Formula & Space group & Case & Theory & Remark & Substitution energy E_sub [eV] \\
\hline
rhombohedral TiNbC2 & R-3m & tungsten replacing titanium (WTi), 1/7 substitution & LAK & doubtful: it includes the strain energy of another functional's geometry & 2.2 \\